Calculated properties

Q: What does ωB97M-V/SMD//B3LYP-D4 give for the aqueous cleavage of the Si-O bond of Si(C(CH3)3)(CH3)2-OSiH3 (a cluster model of a silylated oxide or low-k film) by acid hydrolysis with H3O⁺ (3 extra explicit H2O, [etchant] = 1 M, direct route, no adduct) (remark: this method missed its lab check; probably too high, as the hydronium must stay beside the bond)?
A: The Gibbs energy barrier at 25 °C (largest rise from the reactants or any minimum reached first) is 109.0 kJ/mol, the log10 of the Eyring rate per bond in s⁻¹ (25 °C, 1 mol/L of etchant) is -6.3 and the log10 of the second-order Eyring rate constant per bond in L mol⁻¹ s⁻¹ (25 °C, dilute limit) is -6.3.

Q: What does harmonic transition-state theory on rev-vdW-DF2 give for the reaction Si2Cl6* → 2 SiCl3* on Co/Si-terminated CoSi(100) precovered with 13.7 Si per nm² (A = 1.17 nm²) (remark: this method missed its lab check on clean surfaces' barriers; the barrier may be too low, as DFT didn't follow the whole path; DFT didn't follow the whole path; may be too fast, as any rise to the separated fragments isn't counted)?
A: The log10 of the forward rate constant in s⁻¹ (200 °C) is 7.0, the log10 of the forward rate constant in s⁻¹ (300 °C) is 7.9, the log10 of the forward rate constant in s⁻¹ (400 °C) is 8.6 and the log10 of the reaction probability per collision from the gas (300 °C) is -4.1.

Task: estimate the RPBE on r2SCAN geometries result for Cr hopping between interstitial positions in molybdenum disilicide in I4/mmm, tetragonal (remark: not checked against measurements).
Answer: migration barrier (within the (001) plane) 1.06 eV and migration barrier (in all three dimensions) 1.42 eV

Task: estimate the r2SCAN on HSE06 geometries result for Mn(Hf) in hafnon (hafnium orthosilicate) (charge -2, spin 5/2, about D2d symmetry, nucleus: Mn with 8 O at 2.17 to 2.42 Å, part of the defect and with the most spin).
Answer: net spin on the atom (in its Voronoi cell) 4.660 electrons

Task: estimate the r2SCAN+rVV10 result for the reaction Si-CH3 + CH3OH → Si-OCH3 + CH4 of one molecule with one Si-CH3 bond in porous carbon-doped oxide (SiCOH) with a methyl-to-silicon ratio of 2:3 (Si27C18O45H54 supercell) (one bond selected for low ETS, r = 1.84 Å, θ(Si–C–X) = 110°/111°/111°, nearest neighbors of attacked Si: 3 O and 1 C, of leaving C: 3 H and 1 Si) (remark: the glass is a bond-switching model).
Answer: zero-point correction to the energy of the molecule beside the bond before it reacts (relative to the free gas and the empty glass) 0.04 eV, zero-point correction to the transition-state energy (relative to the free gas and the empty glass) -0.07 eV and zero-point correction to the reaction energy (from the free gas and the empty glass, with the by-product removed to the gas) -0.02 eV

Task: estimate the PBEsol result for the band of the bend of OH bonded to three La (mixed with the bend of OH bonded to two La; the 3rd highest in wavenumber of 3 such; 5 modes per cell) at the reacting site before the step O-H* + MoO2Cl2 → O-MoO2Cl* + HCl on hydroxylated hexagonal La2O3(0001), with 10.0 OH per nm² (1.2 nm² cell) (remark: such values missed their lab check in r2SCAN+rVV10; one of several forms of this termination; less sure, as it couples to atoms that were held).
Answer: harmonic wavenumber (intensity-weighted mean) 551 cm-1

Q: What does RPBE + transition-state theory with a kT/h prefactor give for a regular Si–O bond near the interface of a HfO2/SiO2/Si0.75Ge0.25(001) stack (Si0.75Ge0.25 strained to Si) (1.7 Å into the amorphous SiO2 from interface 1, the upper (001) face of Si0.75Ge0.25 against SiO2, total charge 0, reaction: among the atoms of Si-O + H2O, a step that breaks Hf-O and O-H and forms O-H and Si-O) (remark: one path at one site in one model; a more direct path may be much lower; an end point may not be fully relaxed; not checked against measurements)?
A: The log10 of the zero-point-corrected forward rate per second (at 125 °C) is -21.5, the log10 of the zero-point-corrected forward rate per second (at 400 °C) is -7.2, the log10 of the zero-point-corrected reverse rate per second (at 125 °C) is 7.7 and the log10 of the zero-point-corrected reverse rate per second (at 400 °C) is 10.1.

Task: estimate the ωB97X-D3(BJ) result for the gas-phase oxidative-addition pathway from MoI4 + N2H4 to Mo(NH2)2I4.
Answer: Hirshfeld charge on the Mo in the first reactant 0.34 e, N-N distance (reacting bond in the second reactant) 1.42 Å, N-N Mayer bond order (reacting bond in the second reactant) 1.08 and Hirshfeld charge on the N at the reaction site in the second reactant -0.23 e

Task: estimate the PBEsol result for the band of the Si-O stretch of OH bonded to Si (mixed with the bend of OH bonded to Si; motion of the slab's own bonds; the lower in wavenumber of 2 such; one mode per cell) at the reacting site after the step Hf-O-H* + ZrCl4 → Hf-O-ZrCl3* + HCl (earlier: HfCl4 binds at O-H and loses Cl as HCl, then H2O replaces the grafted group's Cl with OH, releasing HCl (three times)) on α-cristobalite SiO2(101) with 4.9 single silanols per nm² (1.6 nm² cell) (remark: not checked against measurements; the product may have lower forms; rough, from few k-points).
Answer: infrared intensity (per cell, summed over both in-plane directions) 37 km/mol

Q: What does PBEsol give for the polar Pca2₁ phase of Hf0.5Zr0.5O2 with 12.5 cat.% Ti ((001) film, 0% biaxial strain, Hf14Zr14Ti4O64 SQS cell, homogeneous polarization switching via the tetragonal phase) (remark: not checked against measurements; the tetragonal structure is distorted)?
A: The switching barrier is 50.1 meV per formula unit, the energy of the reversed state relative to the start, with the dopants left in place is 2.9 meV per formula unit and the spontaneous polarization (half the charge switched along c) is 54.3 μC/cm².

Q: What does r2SCAN+rVV10 give for the etch step (*GeH)(*Si)2Si(OH) + H2O(g) + H2O(g) → (*Si)2Si(OH)2 + *GeH2 + H2O(g) (H2O breaking the Si-Ge dimer bond, with a second H2O as the proton's relay) on Si0.5Ge0.5(100)-(2×1), with one H on each dimer atom (at the Si that starts bonded to O at 1.66, Si at 2.35, Si at 2.36 and Ge at 2.47 Å, whose 2.47 Å bond breaks, 1.22 nm² cell) (remark: its k-points omit Γ, so the gap may be too wide; one random arrangement of the alloy)?
A: The highest occupied level of the slab (before the step, relative to vacuum) is -4.98 eV, the lowest unoccupied level of the slab (before the step, relative to vacuum) is -3.36 eV, the highest occupied level of the slab (after the step, with any gaseous product gone, relative to vacuum) is -5.02 eV and the lowest unoccupied level of the slab (after the step, with any gaseous product gone, relative to vacuum) is -3.30 eV.

Task: estimate the RPBE result for H solute atom at the [001] symmetric tilt Σ5 (210) grain boundary in face-centred cubic Ag (solute concentration at the boundary of 1 atom/0.75 nm²) (remark: only its sign in r2SCAN was checked against measurements).
Answer: Rice-Wang change in the work of separation per solute atom (negative if embrittling) (solute left where the cleavage finds it) -0.30 eV

Task: estimate the HSE06 result for Hf(Pb) in orthorhombic perovskite lead zirconium oxide in Pbam, orthorhombic (at the 4g position with 4 O nearest neighbors at 2.50 Å on average) (remark: not converged with the cell's size; spin-orbit coupling matters here, and is left out; less sure for a partly filled d or f shell; the host's gap is unsure).
Answer: transition level above valence band (0/-1) 3.34 eV and transition level below conduction band (0/-1) 0.58 eV

Task: estimate the r2SCAN+rVV10 result for (Nd, Al) co-substituted perovskite SrTiO3 (1 Nd on Sr sites and 1 Al on Ti sites per 8 formula units) (single quasi-random supercell, zero stress) (remark: not checked against measurements).
Answer: energy relative to 0.875 perovskite SrTiO3 + 0.125 perovskite NdAlO3 45.4 meV per formula unit

Task: estimate the r2SCAN result for a Zn atom (bonded to 4 O at 1.89 to 1.98 Å) in In-Ga-Zn oxide (amorphous, 1:3:2 metal atomic ratio) (defect-free quenched configuration #6) (remark: such values missed their lab check; a learned potential made the glass).
Answer: quadrupole coupling C_Q of ⁶⁷Zn 22.0 MHz and field-gradient asymmetry η 0.83

Task: estimate the TASK result for an O vacancy with added S near the interface of amorphous Al2O3 on amorphous InGaZnO4 (0.7 Å into the amorphous InGaZnO4 from interface 2) (remark: one site in one model; a metastable level in HSE06; the glass itself may hold the carrier; the passivant doesn't stay bonded at the defect; includes a wider rearrangement of the stack; an unsure charge correction; its depth differs with its charge; the same calculation in HSE06 missed its lab check).
Answer: transition level above valence band of amorphous InGaZnO4 (+6/+5) 2.43 eV and transition level above valence band of amorphous InGaZnO4 (+5/+4) 0.93 eV

Task: estimate the harmonic transition-state theory on optB88-vdW//rev-vdW-DF2 result for the reaction Rh(acac)(cod)* → Rh(cod)* + acac* on Rh(211) precovered with 5.6 Al per nm² (1.78 nm² cell, acac: acetylacetonate, cod: 1,5-cyclooctadiene) (remark: the same calculation in rev-vdW-DF2 missed its lab check on clean surfaces' barriers; no saddle was found on the path; may be too fast, as any rise to the separated fragments isn't counted).
Answer: log10 of the reaction probability per collision from the gas (300 °C) 0.0

Task: estimate the rev-vdW-DF2 result for the reaction Ti(N(CH3)2)2Cl2* + H* → Ti(N(CH3)2)2Cl* + HCl* on Si/Ti-terminated Ti5Si3(0001) (remark: this method puts whole depositions too far uphill; the program warned about an electronic state).
Answer: reaction energy (each species adsorbed separately) 2.30 eV

Q: What does HSE06 on r2SCAN geometries give for an O atom (bonded to 1 Ga and 3 Zn at 1.91 to 2.06 Å) in amorphous In-Ga-Zn oxide (In:Ga:Zn = 2:1:2) (defect-free, quenched sample 5) (remark: such values missed their lab check; a learned potential made the glass; the sign means little, as η is near 1)?
A: The quadrupole coupling C_Q of ¹⁷O is 3.30 MHz.

Q: What does HSE06 give for N(O)-Sr(Hf) in ferroelectric orthorhombic hafnium dioxide (charge 0, spin 1/2, on the O site with 3 Hf at a mean 2.10 Å, about C1 symmetry, nucleus: Sr with 7 O at 2.34 to 2.92 Å and 1 N at 2.71 Å, part of the defect, 2.71 Å from the atom with the most spin) (remark: the electron may be partly the host's own; the isotropic part lacks core polarization)?
A: The isotropic ⁸⁷Sr hyperfine coupling a is 0.47 MHz and the axial ⁸⁷Sr hyperfine coupling b (A∥ = a + 2b) is -0.34 MHz.

Q: What does r2SCAN give for a Zn atom (neighbours O at 1.93, 2.00 and 2.01 Å; H at 1.64 Å; nearest metal Zn at 2.93 Å; 1.64 Å from the defect) at an O vacancy holding one H (charge +1; as H on metal; the missing O was bonded to 4 Zn; nearest metals Zn at 1.8 Å, Zn at 2.1 Å, Zn at 2.7 Å, Zn at 2.8 Å and Ga at 3.5 Å) in In-Ga-Zn oxide (amorphous, 1:3:6 metal atomic ratio) (remark: not checked against measurements; a learned potential made the glass; without the cell's charged background, about 0.2 eV higher per unit of positive charge; with the core hole its sign may differ)?
A: The initial-state Zn 1s binding-energy shift (relative to its element's mean in the defect-free film) is 0.61 eV and the initial-state Zn 1s binding-energy shift (relative to the same atom without the defect) is 0.78 eV.

Q: What does PBEsol on HSE06 geometries give for Al(Zr)-F(O) in HZO in Pc, monoclinic (polar orthorhombic phase, alternating Hf/Zr (001) layers, charge state -1, S = 1/2, O site coordinated by 1 Hf and 2 Zr (average distance 2.11 Å), approximately C1 symmetry)?
A: The net spin on all the Al atoms is 0.00 electrons, the net spin on all the F atoms is 0.05 electrons, the net spin on all the Hf atoms is 0.19 electrons, the net spin on all the O atoms is 0.29 electrons and the net spin on all the Zr atoms is 0.48 electrons.

Q: What does RPBE ΔSCF on r2SCAN+rVV10 geometries give for a C atom (bonded to N and 3 C) of intact adsorbed Ta(NtBu)(NEt2)3 on Mo(110) (clean surface) (coverage 0.65 × 10¹⁴ cm⁻²) (remark: not checked against measurements)?
A: The core-level C 1s binding-energy shift (relative to C bonded to N and 3 C in gaseous Ta(NtBu)(NEt2)3, after adding the adsorbate-free surface's work function) is -0.06 eV.

Task: estimate the TASK on r2SCAN geometries result for silicon-doped cubic BN (space group F-43m), 1.56% N-site substitution, 1.3×10²¹ cm⁻³ (non-SOC calculation, ordered array of charge-neutral dopants, undoped r2SCAN cell parameters, dopant point group 3m) (remark: not checked against measurements; another form is close in energy, and other methods may prefer it).
Answer: band velocity relative to the undoped band's (corrected for the array's band folding, valence band, at the level that one hole per dopant would reach) 0.82, spectral weight kept by the unfolded band (valence band, at the level that one hole per dopant would reach) 81 %, share of the band on Si (valence band, at the level that one hole per dopant would reach) 0.9 % and share of the band on the replaced atom before doping (valence band, at the level that one hole per dopant would reach) 1.3 %

Task: estimate the r2SCAN ΔSCF on r2SCAN+rVV10 geometries result for a C atom (bonded to 3 H and O) of intact adsorbed MeOH on fluorinated wurtzite ZnO(10-10) with 11.9 F per nm² (coverage 0.75 × 10¹⁴ cm⁻²) (remark: not checked against measurements; the surface is metastable, as it has a lower form).
Answer: core-level C 1s binding-energy shift (relative to C bonded to 3 H and O in gaseous MeOH) 0.02 eV, initial-state part of the C 1s shift (relative to C bonded to 3 H and O in gaseous MeOH) 1.28 eV and final-state (screening) part of the C 1s shift (relative to C bonded to 3 H and O in gaseous MeOH) -1.26 eV

Q: What does RPBE on rescaled rev-vdW-DF2 geometries give for Sc substituting for one Ta atom at a depth of 0.8 Å in Si-terminated TaSi2(10-12) (remark: the same calculation in rev-vdW-DF2 missed its lab check on pure metals)?
A: The substitution energy (Sc taken from solid Sc, Ta returned to solid Ta) is -0.24 eV and the segregation energy (from the like site 4.2 Å deep, negative if this site is favored) is -0.76 eV.

Task: estimate the rev-vdW-DF2//r2SCAN+rVV10 result for the reaction Ni* + 2 F* + 2 Hhfac(g) → Ni vacancy + Ni(hfac)2(g) + 2 HF(g) at a top Ni atom (originally bonded to 5 F) on (110)-oriented NiF2 surface (cell area 1.20 nm²) (remark: r2SCAN+rVV10 missed its lab check on which materials etch; a structure isn't fully relaxed; another spin state is close in energy).
Answer: overall reaction energy per atom removed 1.88 eV

Q: What does transition-state theory on HSE06-D3(BJ)//r2SCAN+rVV10 with a CCSD(T) cluster correction give for the etch step H2O2(g) → H2O (near the surface, with no covalent bond to it) + O (on the site's own Si and its neighbour Si), with the surface's Si-Si (the named bond) parted (the first reaction of H2O2 near the Si-Si chain bond of (*Si)(*SiH)Si(OH)2; once the site has reacted with 1 H2O) on H/Si(110) at a coverage of one H on every top-layer Si atom (in-plane cell area of 1.25 nm²) (remark: r2SCAN+rVV10 missed its lab check on barriers; another bond may react more easily)?
A: The log10 of the rate of crossing the barrier in s⁻¹ (from the gas at 1 Torr, per free site, 25 °C) is -8.0, the log10 of the rate of crossing the barrier in s⁻¹ (from the gas at 1 Torr, per free site, 250 °C) is -3.9, the log10 of the rate of crossing the barrier in s⁻¹ (from the gas at 1 Torr, per free site, 600 °C) is -1.5, the log10 of the rate constant of crossing the barrier in s⁻¹ (from the adsorbed state, 25 °C) is -4.7, the log10 of the rate constant of crossing the barrier in s⁻¹ (from the adsorbed state, 250 °C) is 2.7 and the log10 of the rate constant of crossing the barrier in s⁻¹ (from the adsorbed state, 600 °C) is 6.7.

Task: estimate the PBEsol result for antipolar o-ZrO2 (Pbca) with 6.25% of cation sites occupied by Al and 6.25% by Ta (epitaxial constraint: polar phase (001), biaxial strain +2%, orientation of lowest energy for this phase, 1 SQS, Zr28Al2Ta2O64) (remark: not checked against measurements).
Answer: shortest edge of the pseudocubic cell 4.902 Å, middle edge of the pseudocubic cell 5.112 Å and longest edge of the pseudocubic cell 5.362 Å

Q: What does rev-vdW-DF2 give for TiCl4 on Al3Ti(110) with Al termination and an Ti precoverage of 17.9 per nm² (A = 1.4 nm²) (remark: this method missed its lab check on clean surfaces; the surface itself rearranges; the program warned about an electronic state; it may split as it lands)?
A: The adsorption energy (negative if bound) is -6.64 eV and the change in adsorption energy from the clean surface (positive if weaker) is -4.30 eV.

Task: estimate the rev-vdW-DF2 result for SiI2OC(CH3)(CHC(CH3)(O)) adsorption on Co/Si-terminated CoSi2(110).
Answer: shortest bond from adsorbate C to surface Co 2.09 Å, shortest bond from adsorbate O to surface Si 1.72 Å, shortest bond from adsorbate C to surface Si 2.00 Å, shortest bond from adsorbate Si to surface Co 2.24 Å, shortest bond from adsorbate Si to surface Si 2.69 Å and shortest bond from adsorbate I to surface Co 2.64 Å

Q: What does RPBE give for diffusion of the pair of substitutional S and a vacancy on Si sites along the (011) twin boundary in C54 TiSi2 (conventional cell with a the shortest and c the longest edge) (remark: not checked against measurements)?
A: The segregation energy from the same defect in bulk TiSi2 (negative if bound) is -0.60 eV.